NbMo2C2N in Amm2; HISS; D(E) averaged from about 0.2 eV below to about 0.2 eV above EF: 0.097 states/eV per atom; arithmetic mean of the Voigt and Reuss shear moduli: 274.2 GPa; modulus of elasticity (Hill average): 667.8 GPa; Voigt-Reuss-Hill Poisson ratio ν_VRH: 0.218; longitudinal wave velocity of the polycrystalline aggregate: 9.326 km/s; shear sound speed (polycrystalline): 5.601 km/s
Fe2Co in I4/mmm, at 16 GPa; DFT (LDA); D(E) averaged from about 0.2 eV below to about 0.2 eV above EF: 0.807 states/eV per atom; average band velocity magnitude at EF: 3.630 10⁵ m/s; spin polarisation near the Fermi level: -21.46 %; largest local spin magnetic moment μ_spin: 2.483 Bohr magnetons
Ti2TaW5 in C2/m, no. 12, (001)-plane biaxial strain: +3%; DFT (r2SCAN); D(E) averaged from about 0.2 eV below to about 0.2 eV above EF: 0.808 states/eV per atom; strain energy: 24.66 meV per atom; half-trace of the in-plane stress tensor (compression negative): 8.752 GPa
In2SnGeTe4 in P2/m, no. 10; DFT (LDA); D(E) averaged from about 0.2 eV below to about 0.2 eV above EF: 0.425 states/eV per atom
A15 V3Ge, shear strain of +2.4% between the [001] and [110] directions; DFT (r2SCAN); D(E) averaged from about 0.2 eV below to about 0.2 eV above EF: 1.391 states/eV per atom; strain energy: 0.986 meV per atom; σ_shear: 1.179 GPa
HfRu2In in P4/mmm; optB88-vdW; D(E) averaged from about 0.2 eV below to about 0.2 eV above EF: 0.589 states/eV per atom; average band velocity magnitude at EF: 4.127 10⁵ m/s
CoGe2 in C2/m, no. 12; mBEEF; D(E) averaged from about 0.2 eV below to about 0.2 eV above EF: 0.453 states/eV per atom
Y2ZrScP2 in Immm, no. 71; WC; D(E) averaged from about 0.2 eV below to about 0.2 eV above EF: 1.117 states/eV per atom
Sc2ZnGa in Fm-3m, no. 225; DFT (LDA); D(E) averaged from about 0.2 eV below to about 0.2 eV above EF: 0.674 states/eV per atom; average band velocity magnitude at EF: 2.924 10⁵ m/s
Ag6Al in C2/m, no. 12; hybrid DFT (HSE06); D(E) averaged from about 0.2 eV below to about 0.2 eV above EF: 0.238 states/eV per atom
Y2Si3 in Fdd2, no. 43; DFT (r2SCAN); D(E) averaged from about 0.2 eV below to about 0.2 eV above EF: 0.385 states/eV per atom
V5Ge in Cmmm, at 5 GPa; DFT (LDA); D(E) averaged from about 0.2 eV below to about 0.2 eV above EF: 0.883 states/eV per atom
Cu2HgGeTe2SSe in Cm, no. 8, -2.4% [001] uniaxial strain; DFT-PBEsol; D(E) averaged from about 0.2 eV below to about 0.2 eV above EF: 0.090 states/eV per atom; strain energy: 2.838 meV per atom; uniaxial stress σ (positive in tension): -1.519 GPa
Au3Ag2 in C2/m, at 8 GPa; r²SCAN-L; D(E) averaged from about 0.2 eV below to about 0.2 eV above EF: 0.251 states/eV per atom
PdAuIn4 in P4/mmm, no. 123; DFT-PBEsol; D(E) averaged from about 0.2 eV below to about 0.2 eV above EF: 0.334 states/eV per atom
CaSn2As in P4/mmm, no. 123, at the lattice parameters of CaSn2Sb; hybrid DFT (HSE06); D(E) averaged from about 0.2 eV below to about 0.2 eV above EF: 0.499 states/eV per atom; average band velocity magnitude at EF: 7.214 10⁵ m/s
HfZrCSb in P63mc; BEEF-vdW; D(E) averaged from about 0.2 eV below to about 0.2 eV above EF: 0.495 states/eV per atom
Sr2CaInO in P4/mmm; DFT-PBEsol (remark: doubtful); D(E) averaged from about 0.2 eV below to about 0.2 eV above EF: 0.499 states/eV per atom
ScNi4Cu in F-43m, no. 216, pressure: 4 GPa; mBEEF; D(E) averaged from about 0.2 eV below to about 0.2 eV above EF: 0.918 states/eV per atom
Sc2TeS in R3m, no. 160, (11-20)-plane biaxial strain: +1%; hybrid DFT (HSE06) (remark: doubtful: the average over energy may be far from the value at the Fermi level itself, and can even change the other way); D(E) averaged from about 0.2 eV below to about 0.2 eV above EF: 0.157 states/eV per atom
Pt7In in Fm-3m, no. 225; DFT (LDA) (remark: doubtful); D(E) averaged from about 0.2 eV below to about 0.2 eV above EF: 1.082 states/eV per atom
TaW2CN2 in Amm2, no. 38; hybrid DFT (HSE06); D(E) averaged from about 0.2 eV below to about 0.2 eV above EF: 0.324 states/eV per atom
PdAu5 in Cmmm, no. 65; HISS; D(E) averaged from about 0.2 eV below to about 0.2 eV above EF: 0.215 states/eV per atom
Co3PtN in Pm-3m, no. 221, (001)-plane biaxial strain: +1%; vdW-DF-cx; D(E) averaged from about 0.2 eV below to about 0.2 eV above EF: 1.106 states/eV per atom; spin polarisation near the Fermi level: -66.62 %; largest local spin magnetic moment μ_spin: 1.526 Bohr magnetons